Calculations on F2 adsorbed on bare TiN(100) (coverage 0.86 per nm², reacted: split into 2 × F (on Ti), 1 F-F bond opened) with RPBE yield a length of the shortest adsorbate-to-surface F-Ti bond of 1.83 Å. Calculations on SiF3 adsorbed on Si/Ti-terminated C54-TiSi2(131) (axes a < b < c) with rev-vdW-DF2 yield a d(F_ads–Ti_surf), shortest of 2.12 Å, a shortest silicon-silicon bond from adsorbate to surface of 2.47 Å, a d(Si_ads–Ti_surf), shortest of 2.82 Å and a longest F-Si bond length in the adsorbate of 1.76 Å.